Relaxed structures from a DFT study of Mn on Ge's site at the perfect screw dislocation in Ge (Fd-3m)

They can include metastable forms and reference structures, such as a clean host or a free molecule. Learned potentials proposed many of the starting structures, and made any amorphous part.

The defect in the dipole's cell (Ge575Mn, net moment 3 μB), relaxed in r2SCAN:
576
Lattice="21.2816 -19.7002 2.0054 20.7081 19.7002 -2.014 0 0 16.0607" pbc="T T T"
Ge 30.165 10.251 -1.012
Ge 27.832 9.48 -0.78
Ge 13.865 6.902 -0.655
Ge 13.872 9.36 -0.717
Ge 25.521 6.195 -0.563
Ge 16.188 10.205 -0.579
Ge 23.174 10.286 -0.569
Ge 25.487 13.59 -0.611
Ge 18.553 6.139 -0.486
Ge 20.867 6.983 -0.477
Ge 20.856 9.443 -0.523
Ge 16.186 12.666 -0.548
Ge 23.166 12.748 -0.518
Ge 18.501 13.506 -0.473
Ge 18.586 3.68 -0.339
Ge 18.476 15.965 -0.338
Ge 20.782 16.82 -0.318
Ge 20.718 19.274 -0.063
Ge 14.19 -0.474 0.05
Ge 16.446 0.382 -0.028
Ge 40.812 0.405 -0.004
Ge 5.837 0.472 0.081
Ge 30.069 0.549 0.288
Ge 25.752 -3.665 0.418
Ge 14.115 -2.939 0.374
Ge 5.713 2.922 0.373
Ge 36.073 3.624 0.393
Ge 33.759 2.757 0.519
Ge 28.07 -2.818 0.562
Ge 8.046 3.671 0.631
Ge 11.826 -6.297 0.744
Ge 11.835 -3.876 0.666
Ge 8.042 6.15 0.737
Ge 30.462 -6.972 0.879
Ge 31.348 6.969 0.872
Ge 31.347 9.43 0.942
Ge 30.462 -9.44 0.962
Ge 10.355 9.417 1.019
Ge 9.471 -6.988 1.079
Ge 10.357 6.951 1.097
Ge 32.776 -6.169 1.234
Ge 28.995 6.277 1.211
Ge 12.693 10.192 1.244
Ge 32.775 -3.69 1.335
Ge 28.985 3.857 1.292
Ge 26.675 10.289 1.283
Ge 26.674 12.758 1.343
Ge 7.065 -2.775 1.435
Ge 12.752 2.797 1.407
Ge 15.05 6.107 1.402
Ge 17.362 9.401 1.444
Ge 24.348 9.472 1.421
Ge 15.011 13.481 1.448
Ge 22.041 6.168 1.538
Ge 17.37 6.941 1.495
Ge 24.356 7.012 1.456
Ge 19.678 10.244 1.485
Ge 19.668 12.703 1.529
Ge 21.982 13.546 1.516
Ge 4.75 -3.641 1.558
Ge 35.107 -2.939 1.588
Ge 26.706 2.919 1.588
Ge 15.07 3.644 1.554
Ge 10.754 -0.568 1.674
Ge 19.761 2.857 1.704
Ge 22.067 3.708 1.679
Ge 21.95 16.004 1.659
Ge 34.984 -0.491 1.875
Ge 26.632 0.455 1.914
Ge 17.541 -0.452 2.039
Ge 24.375 -0.4 1.998
Ge 2.294 0.426 1.974
Ge 12.971 0.368 1.966
Ge 19.843 0.401 1.987
Ge 37.301 0.373 1.98
Ge 6.973 -0.34 2.112
Ge 20.04 -16.84 2.267
Ge 22.346 -15.986 2.287
Ge 22.235 -3.703 2.312
Ge 17.595 -2.91 2.284
Ge 37.256 2.822 2.35
Ge 22.317 -13.528 2.425
Ge 19.953 -7.006 2.448
Ge 15.288 -3.756 2.383
Ge 24.54 -2.847 2.355
Ge 4.541 3.742 2.386
Ge 17.657 -12.768 2.469
Ge 24.631 -12.685 2.515
Ge 17.642 -10.305 2.519
Ge 19.961 -9.467 2.475
Ge 15.302 -6.214 2.523
Ge 22.268 -6.162 2.463
Ge 15.335 -13.608 2.562
Ge 24.624 -10.224 2.57
Ge 26.952 -6.924 2.632
Ge 10.626 -2.894 2.613
Ge 12.97 -9.499 2.723
Ge 26.944 -9.382 2.7
Ge 12.988 -7.048 2.738
Ge 29.309 -3.655 2.699
Ge 32.544 3.637 2.656
Ge 29.291 -6.129 2.822
Ge 9.199 3.008 2.765
Ge 32.541 6.106 2.798
Ge 30.096 0.592 2.931
Ge 9.103 0.597 3.047
Ge 30.174 10.265 3.014
Ge 33.979 -7.055 3.239
Ge 8.299 -6.131 3.159
Ge 30.194 3.002 3.213
Ge 11.547 6.113 3.175
Ge 8.315 -3.656 3.28
Ge 11.551 3.642 3.317
Ge 27.844 7.019 3.285
Ge 13.863 9.397 3.303
Ge 27.844 9.479 3.27
Ge 31.619 -2.895 3.364
Ge 13.871 6.931 3.368
Ge 16.189 10.214 3.435
Ge 23.171 10.278 3.445
Ge 25.484 13.577 3.392
Ge 18.546 6.13 3.526
Ge 25.522 6.201 3.461
Ge 20.862 6.976 3.534
Ge 20.853 9.436 3.489
Ge 16.18 12.673 3.468
Ge 23.165 12.738 3.494
Ge 18.495 13.516 3.544
Ge 36.28 -3.76 3.591
Ge 3.545 -2.838 3.627
Ge 16.263 2.818 3.62
Ge 25.54 3.742 3.591
Ge 38.587 -2.916 3.692
Ge 23.236 2.892 3.709
Ge 18.576 3.669 3.672
Ge 18.47 15.977 3.682
Ge 20.776 16.826 3.703
Ge 38.533 -0.458 3.931
Ge 27.968 -0.345 3.866
Ge 3.379 -0.394 3.979
Ge 21.005 -0.426 4.027
Ge 16.31 0.37 3.993
Ge 23.287 0.436 3.994
Ge 33.964 0.368 4.01
Ge 40.833 0.395 3.981
Ge 20.694 19.282 3.983
Ge 13.99 -0.491 4.1
Ge 5.637 0.46 4.064
Ge 23.526 -16.826 4.259
Ge 18.861 -16.029 4.31
Ge 18.764 -3.735 4.307
Ge 21.07 -2.883 4.29
Ge 31.75 -0.57 4.303
Ge 21.152 -12.723 4.444
Ge 25.741 -3.645 4.43
Ge 14.114 -2.94 4.389
Ge 5.709 2.924 4.39
Ge 36.063 3.64 4.422
Ge 18.834 -13.568 4.457
Ge 25.799 -13.499 4.529
Ge 21.111 -10.257 4.494
Ge 16.449 -9.495 4.529
Ge 16.477 -7.035 4.517
Ge 23.447 -6.962 4.5
Ge 18.793 -6.196 4.453
Ge 28.057 -2.78 4.545
Ge 14.161 -12.792 4.617
Ge 23.439 -9.426 4.567
Ge 25.767 -6.114 4.593
Ge 11.78 -3.69 4.643
Ge 33.746 2.797 4.567
Ge 28.123 -12.687 4.702
Ge 14.143 -10.336 4.677
Ge 28.119 -10.231 4.723
Ge 11.783 -6.169 4.747
Ge 7.989 3.86 4.687
Ge 7.997 6.28 4.769
Ge 30.464 -6.988 4.899
Ge 31.357 6.95 4.878
Ge 30.453 -9.448 4.978
Ge 10.364 9.427 5.034
Ge 31.357 9.417 4.957
Ge 9.467 -6.969 5.106
Ge 10.354 6.966 5.105
Ge 32.819 -6.3 5.233
Ge 29.042 6.149 5.241
Ge 32.828 -3.881 5.309
Ge 29.044 3.67 5.347
Ge 12.693 10.211 5.288
Ge 26.658 10.314 5.297
Ge 7.075 -2.817 5.417
Ge 15.049 6.091 5.414
Ge 24.343 9.472 5.438
Ge 26.658 12.771 5.363
Ge 12.763 2.759 5.454
Ge 17.369 6.936 5.51
Ge 24.347 7.012 5.473
Ge 17.362 9.399 5.457
Ge 19.681 10.242 5.497
Ge 19.673 12.704 5.539
Ge 15.015 13.485 5.473
Ge 21.989 13.55 5.527
Ge 4.756 -3.662 5.559
Ge 35.107 -2.945 5.601
Ge 26.71 2.92 5.604
Ge 15.079 3.622 5.572
Ge 22.033 6.172 5.552
Ge 9.071 0.551 5.69
Ge 19.753 2.858 5.715
Ge 22.059 3.713 5.69
Ge 21.961 16.012 5.67
Ge 35.182 -0.482 5.923
Ge 26.832 0.471 5.894
Ge 17.537 -0.458 6.004
Ge 6.855 -0.388 5.977
Ge 24.512 -0.393 6.007
Ge 2.287 0.437 6.05
Ge 19.819 0.401 5.974
Ge 37.439 0.367 6.001
Ge 12.854 0.324 6.129
Ge 20.044 -16.852 6.276
Ge 22.357 -16.024 6.282
Ge 22.246 -3.705 6.334
Ge 17.59 -2.914 6.289
Ge 22.324 -13.573 6.431
Ge 15.285 -3.764 6.402
Ge 24.557 -2.841 6.382
Ge 37.269 2.809 6.354
Ge 4.538 3.745 6.399
Ge 17.651 -12.758 6.487
Ge 24.626 -12.686 6.532
Ge 17.629 -10.294 6.507
Ge 19.946 -9.51 6.518
Ge 19.957 -7.04 6.464
Ge 15.305 -6.223 6.531
Ge 22.271 -6.171 6.491
Ge 15.337 -13.599 6.587
Ge 24.6 -10.223 6.609
Ge 26.946 -6.953 6.64
Ge 9.2 2.875 6.632
Ge 12.98 -9.499 6.715
Ge 26.943 -9.42 6.711
Ge 12.982 -7.039 6.702
Ge 29.269 -3.662 6.682
Ge 32.509 3.64 6.705
Ge 29.272 -6.134 6.83
Ge 10.628 -3.022 6.776
Ge 32.527 6.114 6.824
Ge 31.72 -0.615 6.945
Ge 30.173 10.251 7.023
Ge 10.725 -0.613 7.062
Ge 8.279 -6.127 7.185
Ge 31.622 -3.025 7.231
Ge 11.528 6.108 7.182
Ge 27.835 7.029 7.248
Ge 33.975 -7.032 7.306
Ge 8.277 -3.658 7.329
Ge 11.511 3.634 7.3
Ge 13.872 9.361 7.31
Ge 27.838 9.48 7.253
Ge 30.201 2.878 7.377
Ge 13.866 6.903 7.375
Ge 16.188 10.206 7.449
Ge 25.487 13.591 7.419
Ge 18.553 6.138 7.544
Ge 25.522 6.195 7.467
Ge 20.856 9.444 7.507
Ge 23.174 10.286 7.461
Ge 16.187 12.667 7.483
Ge 23.166 12.749 7.513
Ge 36.278 -3.758 7.604
Ge 3.567 -2.84 7.631
Ge 16.281 2.825 7.646
Ge 25.536 3.737 7.609
Ge 20.868 6.983 7.553
Ge 18.501 13.509 7.557
Ge 38.583 -2.909 7.718
Ge 23.228 2.892 7.715
Ge 18.587 3.68 7.69
Ge 18.477 15.968 7.693
Ge 20.782 16.825 7.713
Ge 33.85 0.324 7.875
Ge 38.532 -0.454 8
Ge 3.52 -0.39 8.002
Ge 20.982 -0.424 8.013
Ge 27.856 -0.381 8.029
Ge 16.448 0.379 8
Ge 23.283 0.434 7.959
Ge 40.813 0.409 8.026
Ge 20.718 19.282 7.969
Ge 14.19 -0.476 8.08
Ge 5.838 0.474 8.112
Ge 23.513 -16.803 8.296
Ge 18.861 -16.037 8.316
Ge 18.76 -3.734 8.317
Ge 21.065 -2.879 8.298
Ge 30.072 0.555 8.318
Ge 21.141 -12.716 8.394
Ge 25.761 -3.651 8.45
Ge 14.117 -2.94 8.404
Ge 5.713 2.924 8.402
Ge 36.075 3.628 8.423
Ge 18.848 -13.581 8.456
Ge 25.803 -13.495 8.548
Mn 21.166 -10.262 8.506
Ge 16.474 -7.036 8.534
Ge 23.478 -6.964 8.519
Ge 18.793 -6.197 8.459
Ge 33.761 2.761 8.549
Ge 14.152 -12.775 8.637
Ge 16.487 -9.497 8.557
Ge 23.463 -9.412 8.645
Ge 25.787 -6.108 8.608
Ge 28.078 -2.806 8.594
Ge 14.156 -10.306 8.701
Ge 11.838 -3.878 8.696
Ge 8.046 3.673 8.661
Ge 28.118 -12.664 8.768
Ge 28.125 -10.209 8.767
Ge 11.829 -6.298 8.775
Ge 8.044 6.153 8.767
Ge 30.463 -6.971 8.908
Ge 31.352 6.971 8.903
Ge 30.464 -9.438 8.989
Ge 10.361 9.42 9.048
Ge 31.361 9.432 8.978
Ge 9.474 -6.988 9.11
Ge 10.36 6.952 9.126
Ge 28.998 6.28 9.243
Ge 32.778 -6.168 9.264
Ge 28.988 3.86 9.323
Ge 12.697 10.193 9.271
Ge 26.676 10.289 9.312
Ge 32.776 -3.688 9.365
Ge 12.752 2.798 9.437
Ge 15.05 6.107 9.431
Ge 26.675 12.758 9.373
Ge 7.065 -2.774 9.466
Ge 17.37 6.942 9.524
Ge 24.357 7.012 9.486
Ge 17.361 9.402 9.473
Ge 24.349 9.473 9.451
Ge 19.677 10.244 9.514
Ge 15.013 13.485 9.479
Ge 21.981 13.548 9.545
Ge 4.75 -3.64 9.588
Ge 35.109 -2.936 9.618
Ge 26.709 2.923 9.619
Ge 15.07 3.644 9.583
Ge 22.041 6.169 9.568
Ge 19.668 12.704 9.559
Ge 10.755 -0.568 9.704
Ge 19.761 2.857 9.734
Ge 22.067 3.708 9.709
Ge 21.949 16.006 9.69
Ge 34.986 -0.487 9.906
Ge 26.636 0.46 9.944
Ge 24.378 -0.393 10.029
Ge 2.29 0.444 10.008
Ge 12.971 0.369 9.995
Ge 19.843 0.402 10.016
Ge 37.304 0.378 10.011
Ge 17.542 -0.454 10.068
Ge 6.974 -0.339 10.143
Ge 20.041 -16.832 10.295
Ge 22.345 -15.968 10.315
Ge 22.242 -3.694 10.342
Ge 17.598 -2.912 10.31
Ge 22.306 -13.496 10.424
Ge 15.29 -3.757 10.414
Ge 24.546 -2.838 10.386
Ge 37.259 2.828 10.379
Ge 4.544 3.745 10.416
Ge 17.669 -12.754 10.486
Ge 24.63 -12.67 10.542
Ge 17.687 -10.287 10.547
Ge 20.009 -9.433 10.513
Ge 19.956 -6.985 10.493
Ge 15.306 -6.215 10.55
Ge 22.276 -6.15 10.488
Ge 15.346 -13.601 10.589
Ge 24.688 -10.205 10.603
Ge 10.627 -2.894 10.642
Ge 26.967 -6.916 10.663
Ge 29.317 -3.648 10.729
Ge 32.549 3.642 10.687
Ge 12.989 -9.499 10.759
Ge 26.994 -9.373 10.752
Ge 12.992 -7.048 10.769
Ge 9.2 3.008 10.794
Ge 32.548 6.111 10.828
Ge 29.303 -6.121 10.855
Ge 30.1 0.596 10.962
Ge 30.175 10.265 11.043
Ge 9.104 0.598 11.077
Ge 8.3 -6.131 11.189
Ge 30.198 3.006 11.244
Ge 11.548 6.114 11.204
Ge 33.982 -7.053 11.27
Ge 8.316 -3.656 11.309
Ge 11.552 3.643 11.347
Ge 27.845 7.02 11.315
Ge 13.864 9.398 11.333
Ge 27.844 9.481 11.3
Ge 31.626 -2.889 11.397
Ge 13.871 6.932 11.397
Ge 25.483 13.577 11.42
Ge 25.523 6.202 11.491
Ge 20.851 9.436 11.518
Ge 16.189 10.214 11.465
Ge 23.169 10.278 11.473
Ge 16.181 12.673 11.498
Ge 23.164 12.739 11.523
Ge 36.282 -3.757 11.622
Ge 16.263 2.818 11.649
Ge 25.541 3.744 11.621
Ge 18.545 6.131 11.556
Ge 20.861 6.976 11.564
Ge 18.495 13.517 11.574
Ge 38.589 -2.91 11.723
Ge 3.544 -2.834 11.655
Ge 23.237 2.896 11.74
Ge 18.575 3.67 11.701
Ge 18.47 15.977 11.712
Ge 20.775 16.828 11.733
Ge 27.971 -0.342 11.896
Ge 38.536 -0.451 11.962
Ge 3.379 -0.388 12.008
Ge 16.309 0.371 12.021
Ge 23.29 0.442 12.025
Ge 33.969 0.374 12.041
Ge 40.836 0.407 12.014
Ge 20.694 19.282 12.012
Ge 13.989 -0.49 12.13
Ge 21.007 -0.417 12.057
Ge 5.638 0.461 12.093
Ge 23.521 -16.798 12.298
Ge 18.864 -16.019 12.339
Ge 18.765 -3.716 12.342
Ge 21.074 -2.872 12.317
Ge 31.755 -0.565 12.335
Ge 14.113 -2.939 12.417
Ge 5.712 2.925 12.42
Ge 18.838 -13.557 12.478
Ge 25.805 -13.497 12.549
Ge 21.153 -12.703 12.461
Ge 21.139 -10.237 12.531
Ge 16.481 -7.028 12.546
Ge 23.457 -6.955 12.522
Ge 18.789 -6.171 12.487
Ge 25.747 -3.64 12.459
Ge 36.07 3.648 12.452
Ge 14.17 -12.786 12.646
Ge 16.487 -9.489 12.569
Ge 23.471 -9.419 12.581
Ge 25.777 -6.107 12.622
Ge 28.063 -2.776 12.576
Ge 33.752 2.802 12.598
Ge 28.128 -12.684 12.732
Ge 14.169 -10.33 12.716
Ge 11.78 -3.689 12.673
Ge 7.991 3.86 12.717
Ge 28.156 -10.227 12.766
Ge 11.783 -6.168 12.775
Ge 8 6.279 12.798
Ge 30.472 -6.985 12.932
Ge 31.357 6.951 12.907
Ge 30.477 -9.446 13.015
Ge 31.355 9.417 12.986
Ge 9.467 -6.968 13.137
Ge 10.356 6.966 13.136
Ge 10.374 9.427 13.072
Ge 32.825 -6.295 13.265
Ge 32.834 -3.876 13.341
Ge 29.042 6.151 13.271
Ge 12.699 10.211 13.322
Ge 26.654 10.315 13.324
Ge 7.075 -2.817 13.446
Ge 29.044 3.671 13.377
Ge 15.048 6.091 13.444
Ge 26.656 12.772 13.392
Ge 12.762 2.759 13.483
Ge 17.368 6.935 13.541
Ge 24.347 7.013 13.503
Ge 17.361 9.398 13.488
Ge 24.34 9.473 13.466
Ge 19.679 10.241 13.528
Ge 15.015 13.485 13.503
Ge 4.756 -3.662 13.586
Ge 35.112 -2.938 13.632
Ge 26.711 2.921 13.635
Ge 15.078 3.622 13.602
Ge 22.032 6.173 13.582
Ge 19.672 12.703 13.569
Ge 21.989 13.549 13.557
Ge 9.071 0.55 13.719
Ge 19.753 2.86 13.745
Ge 22.058 3.714 13.721
Ge 21.961 16.01 13.699
Ge 26.834 0.473 13.925
Ge 17.535 -0.45 14.036
Ge 35.187 -0.475 13.954
Ge 6.855 -0.388 14.007
Ge 24.515 -0.389 14.037
Ge 19.819 0.404 14.005
Ge 37.445 0.378 14.033
Ge 2.287 0.438 14.078
Ge 12.853 0.325 14.159
Ge 20.047 -16.839 14.306
Ge 22.352 -15.987 14.328
Ge 17.585 -2.904 14.323
Ge 15.283 -3.76 14.431
Ge 22.25 -3.688 14.361
Ge 24.562 -2.835 14.411
Ge 37.28 2.822 14.385
Ge 4.54 3.743 14.43
Ge 22.325 -13.525 14.46
Ge 17.662 -12.752 14.514
Ge 19.975 -9.448 14.544
Ge 19.963 -6.989 14.497
Ge 22.281 -6.148 14.506
Ge 15.343 -13.591 14.619
Ge 24.641 -12.687 14.557
Ge 17.656 -10.291 14.566
Ge 24.637 -10.228 14.606
Ge 15.302 -6.22 14.559
Ge 12.978 -9.497 14.742
Ge 26.963 -9.417 14.738
Ge 12.979 -7.037 14.732
Ge 26.953 -6.951 14.669
Ge 29.272 -3.662 14.713
Ge 9.2 2.874 14.662
Ge 32.508 3.638 14.735
Ge 10.627 -3.022 14.806
Ge 29.276 -6.133 14.86
Ge 32.524 6.113 14.854
Ge 31.721 -0.614 14.975
Ge 10.724 -0.613 15.092
Ge 8.278 -6.127 15.215
Ge 11.527 6.106 15.213
Ge 33.977 -7.032 15.338
Ge 31.623 -3.024 15.262
Ge 11.511 3.633 15.332
Ge 27.833 7.029 15.278
Ge 8.275 -3.657 15.358
Ge 30.198 2.875 15.407
Ge 36.279 -3.758 15.635
Ge 25.535 3.738 15.639
Ge 38.582 -2.91 15.749
Ge 3.567 -2.845 15.659
Ge 16.28 2.829 15.677
Ge 23.228 2.892 15.745
Ge 33.85 0.323 15.905
Ge 38.531 -0.456 16.03
Ge 3.521 -0.398 16.027
Ge 20.982 -0.422 16.044
Ge 23.282 0.435 15.99
Ge 27.852 -0.389 16.06
Ge 23.515 -16.804 16.324
Ge 21.064 -2.876 16.328
Ge 18.875 -16.019 16.351
Ge 18.757 -3.724 16.351
Ge 18.841 -13.561 16.495
Ge 21.156 -12.719 16.481
Ge 21.145 -10.262 16.539
Ge 23.451 -6.962 16.541
Ge 18.783 -6.184 16.494
Ge 25.806 -13.499 16.578
Ge 16.471 -9.491 16.589
Ge 23.461 -9.422 16.598
Ge 16.467 -7.03 16.564
Ge 25.772 -6.127 16.634
Ge 14.149 -12.776 16.667
Ge 14.143 -10.307 16.729
Ge 28.121 -12.665 16.798
Ge 28.124 -10.212 16.8
